compound, symmetry, case, method, remark, result
AgFeO4, "I-4, no. 82", "(100) biaxial strain, ε = +0.8%", MACE-MPA-0 (machine-learned potential), -, E_strain 0.445 meV/atom; avg. in-plane stress (+ = tension) 0.543 GPa
Bi3SbSeTe5, Pm, -0.5% biaxial strain in the (001) plane, r²SCAN+D3(BJ), -, E_strain 0.388 meV/atom; avg. in-plane stress (+ = tension) -0.360 GPa
PdCoFe2, "Cmmm, no. 65", "(001) biaxial strain, ε = +1%", PET-OMat-S (machine-learned potential), -, E_strain 1.818 meV/atom; avg. in-plane stress (+ = tension) 2.304 GPa
SnPb7S6Se2, "P2/m, no. 10", "(100) biaxial strain, ε = +3%", r2SCAN, -, E_strain 15.10 meV/atom; avg. in-plane stress (+ = tension) 2.923 GPa
γ′-Co3Nb, -, [001] axis strained uniaxially by -1.6%, PET-MAD-S 1.6 (machine-learned potential), -, E_strain 2.707 meV/atom; uniaxial stress (tension positive) -4.539 GPa
Y2MnS4, Fd-3m, "+3% uniaxial strain along [001], other dimensions held", PET-OMat-S (machine-learned potential), -, E_strain 6.069 meV/atom; uniaxial stress (tension positive) 2.674 GPa
NiPd6Co2, "Fmmm, no. 69", "(001) biaxial strain, ε = -0.75%", EAM (force field), -, E_strain 0.840 meV/atom; avg. in-plane stress (+ = tension) -1.336 GPa
Sn4CuPt3Ba2, "P-4m2, no. 115", [001] axis strained uniaxially by +4.5%, HSE06, doubtful, E_strain 11.29 meV/atom
Cr6Fe7, "R-3m, no. 166", "(0001) biaxial strain, ε = -1%", MEAM (force field), -, E_strain 2.472 meV/atom; avg. in-plane stress (+ = tension) -3.290 GPa
Ag2SrSeTe, "P3m1, no. 156", "(10-10) biaxial strain, ε = +3%", PET-OMAD-S (machine-learned potential), -, E_strain 10.01 meV/atom; avg. in-plane stress (+ = tension) 2.029 GPa
USb2, "P4/nmm, no. 129", [100] axis strained uniaxially by +1%, SevenNet-0 (machine-learned potential), -, E_strain 0.192 meV/atom; uniaxial stress (tension positive) 0.234 GPa
Sn2Si4C3Ge3, "Pmm2, no. 25", "(010) biaxial strain, ε = -2%", MACE-MPA-0 (machine-learned potential), -, E_strain 6.928 meV/atom; avg. in-plane stress (+ = tension) -3.124 GPa
stannite Cu2ZnGeSe4, I-42m, +2.25% biaxial strain in the (110) plane, PBEsol, -, E_strain 7.924 meV/atom; avg. in-plane stress (+ = tension) 2.628 GPa
Al6Si5, "R-3c, no. 167", [0001] axis strained uniaxially by +1%, PET-OMat-S (machine-learned potential), -, E_strain 0.848 meV/atom; uniaxial stress (tension positive) 1.379 GPa
NbZr2Si2, "P4/mbm, no. 127", "[110] axis strained by -3.6%, remaining dimensions unchanged", MACE-MPA-0 (machine-learned potential), -, E_strain 21.51 meV/atom; uniaxial stress (tension positive) -11.15 GPa
MnP-type NiGe, -, "(001) biaxial strain, ε = +1%", PBEsol, doubtful, E_strain 1.972 meV/atom